DFT results

An O atom (bonded to 2 Ga and 1 Zn; 3.87 Å from the defect) at interstitial H (charge -1; as a hydroxyl; nearest metals Ga at 2.4 Å, In at 2.7 Å, In at 2.8 Å, Ga at 3.1 Å and Zn at 3.4 Å) in amorphous In-Ga-Zn-O (In:Ga:Zn = 1:3:2) was studied in HSE06 on r2SCAN geometries (remark: such values missed their lab check; a learned potential made the glass; metals trap two of the electrons, and in HSE06 such forms are almost never as stable as charge +1), where its electric quadrupole coupling constant C_Q of the O-17 nucleus equals 5.14 MHz. An O atom (bonded to 1 In, 1 Ga and 1 Zn; 3.59 Å from the defect) at interstitial H (charge +1; as a hydroxyl; nearest metals In at 2.5 Å, In at 2.7 Å, In at 2.8 Å, Zn at 2.8 Å and In at 2.9 Å) in amorphous In-Ga-Zn-O (In:Ga:Zn = 2:1:2) was studied in HSE06 on r2SCAN geometries (remark: such values missed their lab check; a learned potential made the glass; includes a lasting rearrangement of the glass), where its electric quadrupole coupling constant C_Q of the O-17 nucleus equals 4.99 MHz. An O atom (bonded to 1 In, 1 Ga and 1 Zn; 2.75 Å from the defect) at an O vacancy holding two H (charge 0; as two H on metals; the missing O was bonded to 2 In, 1 Ga and 1 Zn; nearest metals Ga at 1.7 Å, Zn at 2.0 Å, In at 2.2 Å, In at 2.6 Å and Zn at 3.3 Å) in a-InGaZnO₄ obtained at a quenching rate of 3 K ps⁻¹ was studied in LAK on r2SCAN geometries (remark: such values missed their lab check; a learned potential made the glass), where its electric quadrupole coupling constant C_Q of the O-17 nucleus equals 5.34 MHz. Within HSE06 on r2SCAN geometries, an O atom (bonded to 1 Ga and 2 Zn at 1.80 to 1.97 Å) in amorphous In-Ga-Zn-O (In:Ga:Zn = 1:2:1) (defect-free, melt-quenched sample 2) (remark: such values missed their lab check; a learned potential made the glass; the sign means little, as η is near 1) is found to have an electric quadrupole coupling constant C_Q of the O-17 nucleus of -4.30 MHz. Within HSE06 on r2SCAN geometries, an O atom (bonded to 2 In and 1 Zn; 2.99 Å from the defect) at an O vacancy holding one H (charge -1; as H on metal; the missing O was bonded to 1 In, 1 Ga and 2 Zn; nearest metals In at 1.4 Å, In at 2.1 Å, In at 2.1 Å, Zn at 3.0 Å and Ga at 3.4 Å) in amorphous In-Ga-Zn oxide (In:Ga:Zn = 4:2:3) (remark: such values missed their lab check; a learned potential made the glass; metals trap two of the electrons, and in HSE06 such forms are almost never as stable as charge +1) is found to have an electric quadrupole coupling constant C_Q of the O-17 nucleus of 6.50 MHz. An O atom (bonded to 3 In and 1 Ga; 3.94 Å from the defect) at interstitial H (charge +1; as a hydroxyl; nearest metals In at 2.7 Å, In at 2.8 Å, In at 2.9 Å, In at 3.0 Å and In at 3.1 Å) in amorphous In-Ga-Zn-O (In:Ga:Zn = 4:1:1) was studied in r2SCAN (remark: such values missed their lab check; a learned potential made the glass; includes a lasting rearrangement of the glass), where its electric quadrupole coupling constant C_Q of the O-17 nucleus equals 3.50 MHz and its quadrupole asymmetry parameter η equals 0.15. An O atom (bonded to 1 In and 2 Zn at 1.88 to 2.12 Å) in a-In-Zn-O (cation ratio In:Zn = 1:3) (defect-free, melt-quenched sample 2) was studied in r2SCAN with semicore states (remark: such values missed their lab check; a learned potential made the glass), where its electric quadrupole coupling constant C_Q of the O-17 nucleus equals 3.49 MHz. An O atom (bonded to 3 In and 1 Ga; 3.85 Å from the defect) at interstitial H (charge -1; as H on metal; nearest metals In at 1.8 Å, In at 2.2 Å, In at 2.5 Å, In at 3.0 Å and In at 3.2 Å) in a-In-Ga-O (cation ratio In:Ga = 2:1) was studied in LAK on r2SCAN geometries (remark: such values missed their lab check; a learned potential made the glass; usually not the lowest form at this charge; includes a lasting rearrangement of the glass), where its electric quadrupole coupling constant C_Q of the O-17 nucleus equals -1.09 MHz. Within r2SCAN, an O atom (bonded to 3 Ga; 3.91 Å from the defect) at an O vacancy (charge +2; the missing O was bonded to 4 Ga; nearest metals Ga at 2.1 Å, Ga at 2.2 Å, Ga at 2.3 Å, Ga at 2.4 Å and Ga at 3.3 Å) in amorphous Ga₂O₃ (a-Ga₂O₃) (remark: such values missed their lab check; a learned potential made the glass) is found to have an electric quadrupole coupling constant C_Q of the O-17 nucleus of 5.84 MHz and a quadrupole asymmetry parameter η of 0.12. An O atom (bonded to 2 In and 2 Ga; 3.16 Å from the defect) at an O vacancy (charge +2; the missing O was bonded to 2 In, 1 Ga and 1 Zn; nearest metals In at 2.1 Å, Zn at 2.4 Å, Ga at 2.4 Å, In at 2.7 Å and In at 3.5 Å) in amorphous In-Ga-Zn-O (In:Ga:Zn = 2:1:1) was studied in HSE06 on r2SCAN geometries (remark: such values missed their lab check; a learned potential made the glass; the structure isn't a minimum in HSE06), where its electric quadrupole coupling constant C_Q of the O-17 nucleus equals 2.87 MHz. Within r2SCAN, an O atom (bonded to 1 Ga and 3 Zn; 2.94 Å from the defect) at an O vacancy holding one H (charge -1; as H on metal; the missing O was bonded to 1 Ga and 2 Zn; nearest metals Ga at 1.5 Å, Zn at 1.7 Å, Zn at 1.8 Å, Zn at 2.7 Å and Ga at 3.3 Å) in amorphous In-Ga-Zn-O (In:Ga:Zn = 1:3:6) (remark: such values missed their lab check; a learned potential made the glass; metals trap two of the electrons, and in HSE06 such forms are almost never as stable as charge +1) is found to have an electric quadrupole coupling constant C_Q of the O-17 nucleus of -2.33 MHz and a quadrupole asymmetry parameter η of 0.83. Within r2SCAN, an O atom (bonded to 3 In and 1 Zn at 1.93 to 2.30 Å) in amorphous In-Ga-Zn oxide (In:Ga:Zn = 3:1:2) (defect-free, quenched sample 1) (remark: such values missed their lab check; a learned potential made the glass; the sign means little, as η is near 1) is found to have an electric quadrupole coupling constant C_Q of the O-17 nucleus of 2.00 MHz and a quadrupole asymmetry parameter η of 0.93. Within HSE06 on r2SCAN geometries, an O atom (bonded to 1 In and 2 Zn; to 1 In and 3 Zn without the defect; 2.97 Å from the defect) at an O vacancy (charge 0; the missing O was bonded to 3 In and 1 Zn; nearest metals In at 2.0 Å, In at 2.4 Å, Zn at 2.6 Å, In at 2.8 Å and Zn at 3.4 Å) in amorphous In-Zn oxide (In:Zn = 1:1) (remark: such values missed their lab check; a learned potential made the glass) is found to have an electric quadrupole coupling constant C_Q of the O-17 nucleus of 4.36 MHz. Within r2SCAN, an O atom (bonded to 2 In and 1 Ga; to 3 In and 1 Ga without the defect; 2.82 Å from the defect) at an O vacancy (charge +2; the missing O was bonded to 2 In and 2 Ga; nearest metals In at 2.2 Å, Ga at 2.4 Å, In at 2.5 Å, Ga at 2.6 Å and Ga at 3.4 Å) in a-In-Ga-O (cation ratio In:Ga = 3:1) (remark: such values missed their lab check; a learned potential made the glass; includes a lasting rearrangement of the glass) is found to have an electric quadrupole coupling constant C_Q of the O-17 nucleus of -5.16 MHz and a quadrupole asymmetry parameter η of 0.70. An O atom (bonded to 1 In and 3 Zn at 1.96 to 2.16 Å) in amorphous In-Ga-Zn-O (In:Ga:Zn = 1:1:4) (defect-free, melt-quenched sample 4) was studied in r2SCAN (remark: such values missed their lab check; a learned potential made the glass), where its electric quadrupole coupling constant C_Q of the O-17 nucleus equals -2.22 MHz and its quadrupole asymmetry parameter η equals 0.55. Within r2SCAN, an O atom (bonded to 3 In and 1 Zn at 1.99 to 2.35 Å) in amorphous In-Ga-Zn oxide (In:Ga:Zn = 3:1:1) (defect-free, quenched sample 2) (remark: such values missed their lab check; a learned potential made the glass) is found to have an electric quadrupole coupling constant C_Q of the O-17 nucleus of 3.49 MHz and a quadrupole asymmetry parameter η of 0.32. Within LAK on r2SCAN geometries, an O atom (bonded to 1 Ga and 2 Zn at 1.88 to 1.93 Å) in a-Ga-Zn-O (cation ratio Ga:Zn = 5:1) (defect-free, melt-quenched sample 1) (remark: such values missed their lab check; a learned potential made the glass) is found to have an electric quadrupole coupling constant C_Q of the O-17 nucleus of 5.02 MHz. Within r2SCAN with semicore states, an O atom (bonded to 2 In, 1 Ga and 1 Zn at 1.96 to 2.30 Å) in amorphous In-Ga-Zn oxide (In:Ga:Zn = 2:2:1) (defect-free, quenched sample 5) (remark: such values missed their lab check; a learned potential made the glass) is found to have an electric quadrupole coupling constant C_Q of the O-17 nucleus of 1.46 MHz. Within r2SCAN, an O atom (neighbours Zn at 1.83 Å (which has 3 O), Ga at 1.85 Å (4 O), Zn at 1.95 Å (5 O); 3.45 Å from the defect) at an O vacancy holding one H (charge -1; as H on metal; the missing O was bonded to 1 Ga and 2 Zn; nearest metals Ga at 1.8 Å, Zn at 2.0 Å, Zn at 2.6 Å, Zn at 3.2 Å and Zn at 3.7 Å) in amorphous In-Ga-Zn-O (In:Ga:Zn = 1:1:2) (remark: such values missed their lab check; a learned potential made the glass; it may ionize in a larger cell; metals trap two of the electrons, and in HSE06 such forms are almost never as stable as charge +1; includes a lasting rearrangement of the glass) is found to have an electric quadrupole coupling constant C_Q of the O-17 nucleus of 4.58 MHz and a quadrupole asymmetry parameter η of 0.49. An O atom (bonded to 3 Ga; 3.00 Å from the defect) at interstitial H (charge +1; as a hydroxyl; nearest metals Ga at 2.4 Å, Zn at 2.5 Å, Ga at 2.7 Å, Ga at 2.8 Å and Zn at 2.8 Å) in a-Ga-Zn-O (cation ratio Ga:Zn = 2:1) was studied in LAK on r2SCAN geometries (remark: such values missed their lab check; a learned potential made the glass), where its electric quadrupole coupling constant C_Q of the O-17 nucleus equals 5.32 MHz. Within r2SCAN, an O atom (bonded to 1 In and 2 Ga; 3.11 Å from the defect) at an O vacancy holding one H (charge +1; as H on metal; the missing O was bonded to 1 In and 2 Ga; nearest metals Ga at 1.9 Å, Ga at 2.0 Å, In at 2.3 Å, In at 3.3 Å and Ga at 3.5 Å) in amorphous In-Ga oxide (In:Ga = 1:2) (remark: such values missed their lab check; a learned potential made the glass) is found to have an electric quadrupole coupling constant C_Q of the O-17 nucleus of 6.05 MHz and a quadrupole asymmetry parameter η of 0.05. Within LAK on r2SCAN geometries, an O atom (of a hydroxyl; neighbours Zn at 2.02 Å (which has 4 O), In at 2.30 Å (5 O), In at 2.55 Å (6 O); H at 0.975 Å; 0.97 Å from the defect) at interstitial H (charge -1; as a hydroxyl; nearest metals Zn at 2.6 Å, In at 2.6 Å, Zn at 3.0 Å, In at 3.0 Å and In at 3.2 Å) in amorphous In-Ga-Zn-O (In:Ga:Zn = 5:1:3) (remark: such values missed their lab check; a learned potential made the glass; it may ionize in a larger cell; metals trap two of the electrons, and in HSE06 such forms are almost never as stable as charge +1; includes a lasting rearrangement of the glass) is found to have an electric quadrupole coupling constant C_Q of the O-17 nucleus of -6.12 MHz and a quadrupole asymmetry parameter η of 0.32. An O atom (bonded to 4 In at 2.13 to 2.29 Å) in amorphous In₂O₃ (a-In₂O₃) (defect-free, melt-quenched sample 3) was studied in LAK on r2SCAN geometries (remark: such values missed their lab check; a learned potential made the glass), where its electric quadrupole coupling constant C_Q of the O-17 nucleus equals -1.96 MHz.